Computed values

(001)-oriented Hf4N4Ta surface (No. 87), 4.5 Å film / WC / E_vac − EF 2.41 eV
AuAg3 (Cmcm), (001) surface, 7.1 Å film / TM (remark: doubtful: the k-mesh, or the interpolation on it, may be too coarse) / E_vac − EF 4.81 eV
(010)-oriented Hf5Ru6Zr surface (No. 65), 6.8 Å film / optB88-vdW / E_vac − EF 4.79 eV
(101)-oriented In4Sn surface (No. 125), 9.2 Å film / DFT (r2SCAN) / E_vac − EF 4.06 eV